First-principles data

Calculations on tetragonal Cs1 F2 (No. 139) with GGA-PBEsol yield a density of states within about 0.2 eV of the Fermi level of 0.465 states/eV per atom and a mean Fermi velocity of 4.929 10⁵ m/s.

Calculations on rhombohedral Ge4 Pd2 Pt1 (No. 166) with HSE03 yield a density of states within about 0.2 eV of the Fermi level of 0.314 states/eV per atom.

With r²SCAN, we obtain for the (001) surface of Ti2As (I4/mmm) (14.1 Å film) a density of states within about 0.2 eV of the Fermi level of 0.939 states/eV per atom.

With optB88-vdW, we obtain for a (100) slab of tetragonal In1 Pd7 Sb2 (No. 139) (6.0 Å film) a density of states within about 0.2 eV of the Fermi level of 0.423 states/eV per atom.

Calculations on a (100) slab of monoclinic Ag3 Au4 Sn2 (No. 12) (4.4 Å film) with r²SCAN (remark: doubtful) yield a density of states within about 0.2 eV of the Fermi level of 0.440 states/eV per atom.

With GGA-PBEsol, we obtain for a (311) slab of cubic silver (Ag) (No. 225) (12.2 Å film) a density of states within about 0.2 eV of the Fermi level of 0.269 states/eV per atom.

Calculations on a film, in (110) orientation, of Ru1 Ta4 W1 (about 9 Å thick, with Fe for the outermost Ru) with GGA-PBEsol yield a density of states within about 0.2 eV of the Fermi level of 0.794 states/eV per atom.

With r²SCAN, we obtain for a (001) slab of monoclinic Ir2 Lu5 (No. 15) (3.5 Å film) a density of states within about 0.2 eV of the Fermi level of 0.952 states/eV per atom.

Calculations on the (10-10) surface of NiAs-type CoS (P63/mmc) (11.4 Å film) with rev-vdW-DF2 yield a density of states within about 0.2 eV of the Fermi level of 0.864 states/eV per atom.

With rev-vdW-DF2, we obtain for a sheet of Hf3SSe2Te3 (R3) (2 layers) a density of states within about 0.2 eV of the Fermi level of 0.252 states/eV per atom.

With r2SCAN+SOC, we obtain for a (100) slab of tetragonal Lu1 Pb2 (No. 139) (11.5 Å film) a density of states within about 0.2 eV of the Fermi level of 0.827 states/eV per atom.

With GGA-PBEsol, we obtain for a (10-10) slab of hexagonal Ge1 Hf1 Ni1 (No. 186) (10.5 Å film) a density of states within about 0.2 eV of the Fermi level of 0.637 states/eV per atom.